We ran PBE0-D3(BJ) on r2SCAN+rVV10 geometries on one H2 molecule in fluorosilicate glass (SiOF) with 7 atomic percent fluorine (model composition Si36F8O68) (passing through the bottleneck of one cell (ring of 8 Si and 8 O), centred 1.83 Å from the nearest atom of the undeformed glass, tightest contact H to F at 2.09 Å) (remark: not checked against measurements; the glass is a bond-switching model) and found that its permeation barrier (highest point on the lowest-barrier path through the glass, relative to the free gas) is 0.38 eV and its diffusion barrier (highest point on the lowest-barrier path through the glass, relative to the lowest-energy site) is 0.52 eV.
We ran r2SCAN meta-GGA on InAs (F-43m) with Ge on 3.12% of the As sites (5.6×10²⁰ cm⁻³) (periodic array of neutral dopants, at the undoped r2SCAN+rVV10 lattice, no spin-orbit coupling) (remark: not checked against measurements) and found that its doping-induced valence band edge shift (aligned at the host cores) is 0.109 eV, its Bloch character retained by the valence band edge is 94 %, its atom-projected weight of Ge at the valence band edge EV is 6.3 %, its doping-induced conduction band edge shift (aligned at the host cores) is 0.078 eV, its spectral weight retained by the conduction band edge is 99 % and its Ge share of the CB edge is 1.4 %.
When the transition state for O diffusion into Pd(100) (O at 1.6 at./nm², between its strongest binding sites on the surface and within 2.15 Å below it) is calculated with rev-vdW-DF2, the maximum host-atom displacement Δr_max is 0.84 Å and the E_strain(host) is 1.15 eV.
We ran ωB97M-V//r2SCAN+rVV10 on GaMe3 adsorbed on fluorinated α-Al2O3(0001), with 15.3 bridging F per nm² (coverage 0.73 per nm², intact) (remark: not checked against measurements) and found that its E_slab+ads − E_slab − E_ads,free is -0.42 eV.
We ran transition-state theory on rev-vdW-DF2//r2SCAN+rVV10 on Mo(CO)6 adsorbed on a full inhibitor layer of pivalic acid (bound by tBuCOOH + NH2* → C5H9O2* + NH3; 3.4 per nm²), less one molecule per cell, on amorphous Si3N4 with 4.3 NH2 and 4.3 NH per 100 Å² of surface (1.16 nm² supercell, gas pressure 10 Pa) (remark: not checked against measurements; one patch of a glass that a learned potential made; the slab has a lower form; with estimated vibrations) and found that its lg θeq for molecular adsorption at 250 °C, with no reactions considered is -8.4.
We ran rev-vdW-DF2//r2SCAN+rVV10 on the reaction O-[C4H12NSi]* + Ru(EtCp)(NC4H4) → O-Ru(NC4H4)* + [C4H12NSi]EtCp (Ru(EtCp)(NC4H4) = (ethylcyclopentadienyl)(pyrrolyl)ruthenium) at a full inhibitor layer of bis(dimethylamino)dimethylsilane (bound by SiMe2(NMe2)2 + H* → SiC4H12N* + C2H7N; 2.1 per nm²) on amorphous SiO2 with 4.1 OH per nm² (1.45 nm² cell) (remark: not checked against measurements; one patch of a glass that a learned potential made; the slab has a lower form) and found that its reaction energy before product desorption, relative to the separated reactants is 2.44 eV and its E(separated products) − E(separated reactants) is 3.48 eV.
When a trimethylindium molecule adsorbed on the bare (110) surface of GaAs (adsorbed as the whole molecule, 0.74 per square nanometre) is calculated with r2SCAN+rVV10 (remark: partly dissociated, with a bond stretched by over 18%; at best metastable, as a reacted form is lower in r2SCAN+rVV10), the energy cost of deforming the surface to its adsorbed geometry is 0.68 eV, the adsorbate preparation energy is 2.48 eV, the adsorbate-surface interaction energy relative to the deformed fragments is -4.68 eV and the nonlocal vdW term of the adsorption energy is -0.39 eV.
When an inhibitor layer of acetic acid (bound by AcOH + OH* → C2H3O2* + H2O) on wz-CoO(0001) with 5.7 bridging OH nm⁻², as a model of the native oxide on cobalt (supercell area of 1.40 nm²) is calculated with r2SCAN+rVV10 (remark: this method missed its lab check on layers' densities and losses), the coverage at saturation, defined by site exhaustion or by further molecules gaining over 1.0 eV less than the first is 5.7 molecules per nm².
We ran r2SCAN+rVV10//rev-vdW-DF2 on atomic Rh adsorbed on Rh(111) precovered with 6.0 N per nm² (1.01 nm² cell) (remark: the same calculation in rev-vdW-DF2 missed its lab check on clean surfaces; the layer has a lower arrangement that the search missed; the slab's lower magnetic state isn't used) and found that its formation energy relative to Rh(s) is 1.14 eV and its adsorption energy difference from the bare surface (positive if weaker) is -0.48 eV.
When the gas-phase dissociative electron attachment e⁻ + As(OMe)2 → As(OMe) + OCH3⁻ is calculated with ωB97M-V//ωB97X-D3(BJ) (remark: not checked against measurements), the thermochemical threshold at 0 K is 1.55 eV.
We ran HSE06 on r2SCAN geometries on an O atom (bonded to 2 In and 1 Ga; 3.50 Å from the defect) at interstitial H (charge -1; as a hydroxyl; nearest metals Zn at 2.5 Å, In at 2.7 Å, Ga at 2.9 Å, In at 3.0 Å and In at 3.0 Å) in amorphous InGaZnO4 (cooled at 270 K/ps) (remark: such values missed their lab check; a learned potential made the glass; it may ionize in a larger cell; metals trap two of the electrons, and in HSE06 such forms are almost never as stable as charge +1) and found that its electric quadrupole coupling constant C_Q of the O-17 nucleus is 2.73 MHz.
We ran HSE06 hybrid DFT on an interstitial Ru atom in wurtzite BeO in P63mc, No. 186 (remark: a lower state may be missing; less sure for a partly filled d or f shell; the host's gap may be too narrow; this method missed its lab check) and found that its ε(3+/2+) − Ev is 1.61 eV, its Ec − ε(3+/2+) is 7.96 eV, its ε(2+/+) − Ev is 5.22 eV, its Ec − ε(2+/+) is 4.34 eV, its ε(+/0) − Ev is 5.85 eV and its Ec − ε(+/0) is 3.72 eV.